Within DFT-r2SCAN, an isolated [110] nanowire with a diameter of 1.21 nm, made of Al₃Ru₂ (I4/mmm, tetragonal) (37 atoms per unit cell, composition Al₂₂Ru₁₅) (remark: magnetic here, unlike the bulk, perhaps spuriously; functionals differ widely on its moments) is found to have a largest atomic moment, m_max of 1.16 μ_B, a lowest signed atom-resolved magnetic moment (positive along the largest moment) of -0.03 μ_B and a summed site magnetic moments Σm_i per 37-atom cell of 1.59 μ_B. Within DFT-r2SCAN, a free-standing 0.22 nm thick (0001) film of TaSi2 (P6222) (1 atomic layer) (remark: the relaxation wasn't fully converged; magnetic here, unlike the bulk, perhaps spuriously; the density wasn't fully converged) is found to have a largest atomic moment, m_max of 0.80 μ_B, a lowest signed atom-resolved magnetic moment (positive along the largest moment) of -0.02 μ_B and a summed site magnetic moments Σm_i per 3-atom cell of 0.76 μ_B. Within PBEsol on rescaled r²SCAN geometries, a freestanding (100) thin film (t = 1.83 nm) of tantalum phosphide (I4₁md, tetragonal) (thickness of 11 atomic planes) (remark: functionals differ widely on its moments) is found to have a largest atomic moment, m_max of 0.00 μ_B. An isolated [111] nanowire with a diameter of 0.63 nm, made of triniobium aluminide (Pm-3n, cubic) (16 atoms per unit cell, composition Al₄Nb₁₂) was studied in DFT-r2SCAN (remark: partly reconstructed from the ideal cut; magnetic here, unlike the bulk, perhaps spuriously; functionals differ widely on its moments; its moments gain little, and may vanish with more k-points), where its largest atomic moment, m_max equals 0.29 μ_B, its lowest signed atom-resolved magnetic moment (positive along the largest moment) equals -0.20 μ_B and its summed site magnetic moments Σm_i per 16-atom cell equals 0.04 μ_B. Within RPBE on rescaled PBEsol geometries, a freestanding (0001) thin film (t = 0.79 nm) of cobalt (P6₃/mmc, hexagonal) (4 atomic planes, ordered array of 9.6 O adatoms per nm² on the upper surface) is found to have a largest atomic moment, m_max of 1.79 μ_B, a lowest signed atom-resolved magnetic moment (positive along the largest moment) of 0.09 μ_B and a summed site magnetic moments Σm_i per 9-atom cell of 13.41 μ_B. Within RPBE on rescaled PBEsol geometries, a freestanding (110) thin film (t = 0.73 nm) of nickel (Fm-3m, cubic) (thickness of 6 atomic planes) is found to have a largest atomic moment, m_max of 0.78 μ_B, a lowest signed atom-resolved magnetic moment (positive along the largest moment) of 0.64 μ_B and a summed site magnetic moments Σm_i per 6-atom cell of 4.16 μ_B. Within DFT-r2SCAN, cleavage on the (110) plane of VAl3 (I4/mmm) (D022 structure, cut between atomic planes 1.32 Å apart, with Al outermost on one side and V and Al on the other) (remark: r2SCAN probably overstates the clean faces' magnetism) is found to have a largest local moment μ_max for a cleavage gap opened by 3.6 Å without relaxation of 2.09 μ_B and a largest magnetic moment on any atom after complete rigid separation of 2.08 μ_B. Cleavage through a sheet of Nb on Mo sites in the (100) plane of Mo (Im-3m) (2.52 Nb per nm² or 1 per 4 primitive cells of the plane, neutral cell, cut between atomic planes 1.58 Å apart) was studied in DFT-r2SCAN (remark: may be of another magnetic state; r2SCAN probably overstates the clean faces' magnetism), where its largest local moment μ_max for a cleavage gap opened by 2.2 Å without relaxation equals 0.81 μ_B and its largest magnetic moment on any atom after complete rigid separation equals 0.99 μ_B. Within RPBE on rescaled r²SCAN geometries, an isolated [001] nanowire with a diameter of 1.27 nm, made of titanium aluminide (P4/mmm, tetragonal) (Miller indices of the 4-atom cell, 32 atoms per periodic unit, composition Al₁₆Ti₁₆) is found to have a largest atomic moment, m_max of 1.11 μ_B, a lowest signed atom-resolved magnetic moment (positive along the largest moment) of -0.31 μ_B and a summed site magnetic moments Σm_i per 32-atom cell of 6.84 μ_B. Within PBEsol on rescaled r²SCAN geometries, a free-standing 0.67 nm thick (10-11) film of Ti (P63/mmc) (6 atomic layers, both faces Ti-terminated and cut 0.37 Å above the next layer) (remark: functionals differ widely on its moments) is found to have a largest atomic moment, m_max of 0.39 μ_B, a lowest signed atom-resolved magnetic moment (positive along the largest moment) of -0.38 μ_B and a summed site magnetic moments Σm_i per 6-atom cell of 0.02 μ_B. Cleavage on the (110) plane of CoSi (P213) (B20 structure, cut between atomic planes 0.39 Å apart, with Si outermost on both sides) was studied in DFT-r2SCAN (remark: r2SCAN probably overstates the clean faces' magnetism), where its largest magnetic moment on any atom after complete rigid separation equals 1.12 μ_B. An isolated [110] nanowire with a diameter of 1.84 nm, made of titanium nitride (Fm-3m, cubic) (84 atoms per unit cell, composition Ti₄₂N₄₂) was studied in DFT-r2SCAN (remark: magnetic here, unlike the bulk, perhaps spuriously), where its largest atomic moment, m_max equals 0.57 μ_B, its lowest signed atom-resolved magnetic moment (positive along the largest moment) equals -0.51 μ_B and its summed site magnetic moments Σm_i per 84-atom cell equals 0.31 μ_B.